DFT-HSE06 predicts that a defect pair of S on the O site and As on the Si site in low quartz (SiO2) (charge 0, spin 1/2, about C1 symmetry, nucleus: O with 1 Si at 1.63 Å and 1 As at 1.79 Å, 4.02 Å from the atom with the most spin) has a Np↑ − Np↓ in the atom's PAW sphere of 0.151 electrons. transition-state theory on rev-vdW-DF2//r2SCAN+rVV10 predicts that the reaction SiH2Cl2 → SiH2Cl* + Cl* (dissociative adsorption) on bare TiN(100) facet (cell cross-section 1.16 nm² parallel to the surface) (remark: r2SCAN+rVV10 missed its lab check on barriers; its electronic state is in doubt) has a common logarithm of the rate constant in s⁻¹ for the adsorbed reactant to cross the barrier at 100 °C of 8.9, a common logarithm of the rate constant in s⁻¹ for the adsorbed reactant to cross the barrier at 200 °C of 9.9, a common logarithm of the rate constant in s⁻¹ for the adsorbed reactant to cross the barrier at 300 °C of 10.6 and a common logarithm of the rate constant in s⁻¹ for the adsorbed reactant to cross the barrier at 400 °C of 11.0. DFT-r2SCAN predicts that vacancy-mediated migration of Re in orthorhombic ZrSi2 (#63) (substitutional on the Zr site, bound to V_Zr, lattice parameters c < a < b) has a Bader atomic charge of rhenium in the transition-state configuration of -0.91 e, a m_Re at the TS of 0 Bohr magnetons, a V_rel (saddle point) of -0.1 Å³ and a nearest rhenium-silicon distance at the transition state of 2.33 angstrom. r2SCAN+rVV10 predicts that monolayer HfS2 on a polar monolayer of CuGaP2Se6 (√3×√3 on 1×1 cells, rotated by 30°, the polar layer strained to fit, the polar layer's dipole towards HfS2, which lies on its side with the Cu) (remark: not checked against measurements) has a valence-band maximum (VBM) referenced to the upper vacuum level, at the zone-folded Γ point of the supercell of -5.653 eV, a wavefunction weight on layer 1 from the bottom at the valence band edge Ev of 100 %, a wavefunction weight on layer 2 from the bottom at the valence band edge Ev of 0.00 %, a conduction band minimum at M of the folded supercell zone, referenced to the vacuum above of -5.118 eV, a layer-resolved CBM weight (layer 1, numbered bottom to top) of 1 % and a layer-resolved CBM weight (layer 2, numbered bottom to top) of 99 %. LAK on r2SCAN geometries predicts that an O atom (bonded to 2 Ga and 1 Zn; 3.97 Å from the defect) at interstitial H (charge -1; as H on metal; nearest metals Ga at 1.5 Å, Ga at 2.6 Å, Ga at 2.8 Å, Ga at 3.1 Å and Zn at 3.1 Å) in amorphous Ga-Zn oxide (Ga:Zn = 2:1) (remark: such values missed their lab check; a learned potential made the glass; usually not the lowest form at this charge; includes a lasting rearrangement of the glass) has a ¹⁷O quadrupolar coupling constant C_Q of 5.24 MHz. optB88-vdW//rev-vdW-DF2 predicts that the elementary reaction HfCl4(ads) + SiH3(ads) → HfCl3(ads) + SiH3Cl(ads) on the Si-terminated (210) surface of HfSi in the b < c < a setting (remark: this method puts whole depositions too far uphill) has a ΔrE for separately adsorbed species of 0.53 eV. PBEsol on r2SCAN geometries predicts that Ga on the N site in tetragonal Nb4N3 (#139) (most stable of the symmetry-inequivalent sites, chemical-potential limits from the pure elements or the onset of spontaneous vacancies, other compounds neglected) (remark: not checked against measurements) has a heat of solution of bulk gallium at the Nb-rich limit of 3.78 eV and a heat of solution of bulk gallium at the N-rich limit of 6.49 eV. RPBE//r2SCAN+rVV10 gives the reaction GaCH3(g) + H* → GaH(CH3)* (insertion in a surface bond) at a surface Ge atom on hydrogen-covered germanium (111) surface (cell cross-section 1.25 nm² parallel to the surface) (remark: not checked against measurements) an activation barrier relative to the adsorbed state of 0.36 eV, a transition-state energy relative to the separated reactants of 0.61 eV, an Ea,rev of 1.47 eV and an overall energy barrier (largest rise from any state to a later one) of 0.61 eV. DD-RSH-CAM gives Br on the O site in B-Nb2O5 (4e Wyckoff site, 2 Nb neighbours, mean distance 1.93 Å) (remark: this method missed its lab check) a donor level (+/0) above Ev of 4.33 eV and a donor level (+/0) below Ec of 0.49 eV. HSE06 on r2SCAN geometries predicts that an O atom (bonded to 2 Ga; 3.46 Å from the defect) at interstitial H (charge -1; as a hydroxyl; nearest metals Ga at 2.3 Å, Zn at 2.5 Å, In at 2.6 Å, Ga at 3.1 Å and In at 3.1 Å) in amorphous In-Ga-Zn oxide (In:Ga:Zn = 2:3:1) (remark: such values missed their lab check; a learned potential made the glass; metals trap two of the electrons, and in HSE06 such forms are almost never as stable as charge +1; includes a lasting rearrangement of the glass) has a ¹⁷O quadrupolar coupling constant C_Q of -6.13 MHz. r2SCAN+rVV10 predicts that a free-standing (-111) film of 6 cation layers cut from monoclinic (P21/c) ZrO2 (bare, doped with 1 Al for Zr and 1 F for O per 44 Å² cell, dopants in the second cation layer) (remark: this method missed its lab check) has a solute segregation energy E_segr from the film's mid-thickness (negative for favourable segregation) of -0.236 eV per Al. r2SCAN on r2SCAN+rVV10 geometries predicts that intact adsorbed SiH2I2 on clean (-111) face of ZrO2 in the monoclinic phase (0.75 nm⁻² coverage) (remark: partly dissociated, with a bond stretched by over 18%; at best metastable, as a reacted form is lower) has an adsorption-induced vacuum level shift ΔE_vac (relative to the surface without adsorbate) of 0.27 eV.